| compound | case | method | remark | result |
|---|---|---|---|---|
| NH₂-functionalized (101) face of α-cristobalite SiO₂ (4.9 groups/nm²) | band of the antisymmetric Si-N stretch of NH bonded to two Si (one mode per cell) at the reacting site after the step N-H* + SiMe3(NMe2) → N-SiMe3* + HNMe2, cell area 1.6 nm² | r2SCAN+rVV10 | one of several forms of this termination; the product may have lower forms | average interatomic distance in the bonds that stretch 1.714 Å; longitudinal Cartesian force constant between the bonded atoms 20.6 eV/Å²; contribution of the assigned motion to the band 67 % |
| otherwise hydrogen-terminated Si(110) surface | band of the symmetric Si-H stretch of SiH3 bonded to Ge (one mode per cell) at the reacting site before the step SiH3* → SiH* + H2(g) (at two bonded surface atoms (Ge-SiH3 and Ge-H)), cell area 1.3 nm² | rev-vdW-DF2 | - | average interatomic distance in the bonds that stretch 1.498 Å |